DFT results

LaYInAl in F-43m, no. 216 | rev-vdW-DF2 | bulk modulus B 56 GPa
ordered Mg0.25Zn0.75Se in Pm, no. 6 | DFT (PBEsol) | bulk modulus B 60 GPa
Li2AgBiS4 in I-42m, no. 121 | DFT (PBEsol) | bulk modulus B 38 GPa
TaRhNi2 in I4/mmm, no. 139 | DFT (PBEsol) | bulk modulus B 257 GPa
TiIrCo4 in F-43m, no. 216 | DFT (PBEsol) | bulk modulus B 245 GPa
TaSnSe2 in P-6m2, no. 187 | PET-MAD-S 1.6 (machine-learned potential) | bulk modulus B 56 GPa
Cs3Ag2Br in P4/mmm, no. 123 | DFT-LDA | bulk modulus B 16 GPa
ordered Sn0.2Si0.4Ge0.4 in Cm, no. 8 | PET-OMAD-S (machine-learned potential) | bulk modulus B 65 GPa
V2Os in P-3m1 | DFT (PBEsol) | bulk modulus B 285 GPa
PbZnSn2Se4 in Pmmm | DFT (PBEsol) | bulk modulus B 58 GPa
HfNbAs in P4/nmm | PET-OMAD-S (machine-learned potential) (remark: doubtful: the cell is unstable against strain in DFT) | bulk modulus B 156 GPa
NaLi2LaSb2 in P-3m1, no. 164 | PET-OMat-S (machine-learned potential) | bulk modulus B 38 GPa